BiSbSeTe2 (R3m, rhombohedral) was studied in PBE+D3(BJ), where its volume per atom equals 30.6 Å³ per atom. Bi4Sb2STe8 (C2/m, monoclinic) was studied in r2SCAN+rVV10, where its volume per atom equals 33.3 Å³ per atom. Within DFT (PBEsol), TiTaGe2Si2 (F222, orthorhombic) is found to have a volume per atom of 14.9 Å³ per atom. C2Si (P3m1, trigonal) was studied in Tersoff (force field), where its volume per atom equals 9.1 Å³ per atom. Within r2SCAN+D3(BJ), ordered GaSe0.25S0.75 (Cm, monoclinic) is found to have a volume per atom of 22.3 Å³ per atom. SnGe2O6 (C2) was studied in DFT (PBE), where its volume per atom equals 15.6 Å³ per atom. Within SevenNet-l3i5 (machine-learned potential), Au8Pb3Ge (P-4m2) is found to have a volume per atom of 21.9 Å³ per atom. Within SevenNet-0 (machine-learned potential), Ge2Sb2Se2Te3 (Cm, monoclinic) is found to have a volume per atom of 31.0 Å³ per atom. Within r2SCAN meta-GGA, BaSr2Pt3Sb3 (R32, rhombohedral) is found to have a volume per atom of 28.0 Å³ per atom. ordered Sr0.5Ca0.5PbTi2O6 (I4/mmm, tetragonal) was studied in SevenNet-l3i5 (machine-learned potential), where its volume per atom equals 12.3 Å³ per atom. ordered Sr0.5Ca0.5F2 (P4/mmm, tetragonal) was studied in PET-MAD-S 1.6+D3(BJ) (machine-learned potential), where its volume per atom equals 14.7 Å³ per atom. Within PBE+D3(BJ), W2MoS3Se3 (Cm, monoclinic) is found to have a volume per atom of 18.6 Å³ per atom.